First-principles data

*CH3NH2 → *CH3NH + *H on Ni2Al3(10-11) (Al-terminated) by RPBE//rev-vdW-DF2 (remark: not checked against measurements) -> ΔE_rxn (species adsorbed separately) -0.80 eV
Ge(110) with one H bonded to every outermost Ge atom, etch step (*Ge)(*GeH)2GeI + I2(g) → (*Ge)(*GeH)GeI2 + *GeHI (I2 breaking the Ge-Ge chain bond), lateral cell area of 1.36 nm² by r²SCAN+rVV10 (remark: not checked against measurements) -> reaction energy from the separated reactants to the product, at the best site found 0.97 eV
amorphous hydrogenated silicon carbonitride (a-SiCN:H) containing 21 at.% hydrogen (Si46N32C26H28 model), reaction Si-H + H2 → Si-H + H2 of one molecule with one Si-H bond, site-averaged over 3 representative bonds by r²SCAN on r²SCAN+rVV10 geometries (remark: the same calculation in r2SCAN+rVV10 missed its lab check on reaction energies; the glass is a bond-switching model; this glass's gap and easiest reactions may be those of defects; an exchange, so it measures only a rearrangement of the glass) -> reaction energy (relative to the gas-phase molecule and pristine glass, by-product in the gas phase, negative if exothermic) 0.00 eV
the reaction AlI2* + CuI* → AlI3* + Cu* on Al/Cu-terminated η2-CuAl(001) (axes b < c < a) by rev-vdW-DF2 (remark: this method puts whole depositions too far uphill) -> ΔE_rxn (species adsorbed separately) 0.37 eV
a-SiO2 with 4.1 OH/nm², reaction O-H* + O-VOCl2* → (O)2VOCl* + HCl (later ligand exchange; following O-H* + VOCl3 → O-VOCl2* + HCl; the grafted V is bonded to one O of the surface), 1.45 nm² slab cell by rev-vdW-DF2//r²SCAN+rVV10 (remark: not checked against measurements; one patch of a glass that a learned potential made) -> reaction energy including product desorption 0.63 eV, ΔE_rxn (adsorbed products, before desorption) 0.39 eV, E_des (product) 0.24 eV
surface step Ir(CO)* → Ir* + CO* on the Al/Ir-terminated (110) facet of IrAl at 6.8 Al(CH3)/nm² precoverage, simulation cell of 1.02 nm² in the surface plane by RPBE//rev-vdW-DF2 (remark: this method puts whole depositions too far uphill; the layer rearranges into a higher form than its reference, and a lower one may exist) -> ΔE_rxn (species adsorbed separately) 2.16 eV
otherwise clean GaN(10-10), reaction CH3* + H* → CH4(g) (recombinative desorption) at two bonded surface atoms (In-CH3 and N-H), 1.32 nm² cell by rev-vdW-DF2//r²SCAN+rVV10 (remark: not checked against measurements) -> reaction energy including product desorption 1.72 eV, ΔE_rxn (adsorbed products, before desorption) 1.51 eV, E_des (product) 0.21 eV
the reaction MoO2I2* + Al* → MoO2I* + AlI* on Mo(111) by RPBE//rev-vdW-DF2 (remark: this method puts whole depositions too far uphill; a bond is so stretched that an adsorbate may be little more than its pieces; a pose with a barely broken bond is lower) -> ΔE_rxn (species adsorbed separately) 0.32 eV
reaction H2* → 2 H* on Si-terminated MnP-type RhSi(011) (axes b < a < c) precovered with 8.8 Cl per nm², simulation cell of 1.58 nm² in the surface plane by rev-vdW-DF2 (remark: not checked against measurements) -> ΔE_rxn (species adsorbed separately) -0.56 eV
elementary step Al(N(CH3)2)3F* → Al(N(CH3)2)2F* + N(CH3)2* over the Al–Ru-terminated (110) surface of RuAl by rev-vdW-DF2 (remark: this method puts whole depositions too far uphill) -> ΔE_rxn (species adsorbed separately) -0.43 eV
*CH3C(CH2)NCHCHN → *CH2C(CH2)NCHCHN + *H on NiAl(100) (Al-terminated) by r²SCAN+rVV10//rev-vdW-DF2 (remark: not checked against measurements) -> ΔE_rxn (species adsorbed separately) -0.65 eV
amorphous Nb2O5, reaction Nb-O + CH3OH → Nb-OCH3 + H-O of one molecule with one Nb-O bond, at one 2.05 Å bond picked as typical, with the attacked Nb bonded to 7 O, and the leaving O to 2 Nb at an angle of 110° to the bond by PBE0-D3(BJ) on r²SCAN+rVV10 geometries (remark: the same calculation in r2SCAN+rVV10 missed its lab check on reaction energies; a learned potential made the glass; other bonds change too; the search is unsure in glasses with a metal; the attacked bond doesn't fully break) -> reaction energy ΔE referenced to the isolated molecule and the bare glass, negative if favorable 0.36 eV